gaseous Fe(CO)4(PH3) (name: tetracarbonyl(phosphine)iron) was studied in ωB97M-V//ωB97X-D3(BJ), where its Fe 3d character of the added electron's orbital in the dissociated anion equals 50 %, its C 2p character of the added electron's orbital in the dissociated anion equals 25 %, its O 2p character of the added electron's orbital in the dissociated anion equals 16 % and its spatial extent (rms radius) of the excess-electron orbital in the fragmented anion equals 1.7 angstrom.